Computed values

Task: estimate the HSE03 result for IrCo2Al3 (space group P4/mmm).
Answer: magnetization M 0.2 μ_B/atom

Task: estimate the DFT (PBEsol) result for ZnNb (space group P2_1/m, #11).
Answer: V/N 16 A^3/atom